Calculated properties

At the GGA-PBEsol level, Pd at the (10-12)[1-210] symmetric tilt grain boundary in hcp Ru (one solute atom per 0.69 nm²) (remark: the same calculation in r2SCAN missed its lab check) shows a solute segregation energy to the lowest-energy site from a substitutional site in bulk Ru (negative if bound) of -0.30 eV.